DFT results

Calculations on Cs2ZnGeCl6 [Fm-3m] with r2SCAN+rVV10 yield a heat of formation of -1.7 eV/atom.
With r2SCAN, we obtain for Ga2CuSc [Cmcm] a heat of formation of -0.5 eV/atom.
With r2SCAN+U, we obtain for PuTl2CsBr6 [P21/c] a heat of formation of -1.6 eV/atom.
Calculations on ordered Hf0.75Zr0.25N [Pm-3m] with r2SCAN yield a heat of formation of -1.9 eV/atom.
With r2SCAN, we obtain for InZn5Pd6 [Cmmm] a heat of formation of -0.6 eV/atom.
Calculations on ordered Ta1.5Nb1.5W [Pmmm] with r2SCAN yield a heat of formation of 0.0 eV/atom.
With r2SCAN, we obtain for Cr2AgAu9 [P4/mmm] a heat of formation of -0.1 eV/atom.
Calculations on Pb3PoO4Br2 [Amm2] with r2SCAN yield a heat of formation of -1.2 eV/atom.
With r2SCAN+rVV10, we obtain for C14Cl10 [P-1] a heat of formation of 0.0 eV/atom.
With r2SCAN, we obtain for ZnAu2Zr [Pmmn] a heat of formation of -0.5 eV/atom.
With r2SCAN, we obtain for AlAuHoLi [F-43m] a heat of formation of -0.7 eV/atom.
With r2SCAN+rVV10, we obtain for MgY4Se7 [Cm] a heat of formation of -2.1 eV/atom.
Calculations on C18H10ClN3O3 [P-1] with r2SCAN+rVV10 yield a heat of formation of 0.0 eV/atom.
With r2SCAN+rVV10, we obtain for C10H10O4 [P-1] a heat of formation of -0.3 eV/atom.
With r2SCAN+rVV10, we obtain for SnAg2K2S4 [P2/c] a heat of formation of -0.8 eV/atom.
Calculations on La3CI5 [P-1] with r2SCAN+rVV10 yield a heat of formation of -1.5 eV/atom.
With r2SCAN, we obtain for RbKLiAlF6 [R-3m] a heat of formation of -3.5 eV/atom.
With r2SCAN+rVV10, we obtain for C10H13BiCl2O2 [P-1] a heat of formation of -0.3 eV/atom.
With r2SCAN+rVV10, we obtain for Bi2FeY6 [P-62m] a heat of formation of -0.5 eV/atom.
Calculations on Ga2K2As3 [P21/c] with r2SCAN+rVV10 yield a heat of formation of -0.6 eV/atom.
Calculations on Hf3NpBa4O12 [Im-3m] with r2SCAN yield a heat of formation of -3.6 eV/atom.
Calculations on KTl2NbS4 [Pmn21] with r2SCAN+rVV10 yield a heat of formation of -0.9 eV/atom.
With r2SCAN+U, we obtain for PdFe2MgO6 [R3] a heat of formation of -1.6 eV/atom.
With r2SCAN, we obtain for Cu4PdNi4 [I4/mmm] a heat of formation of 0.0 eV/atom.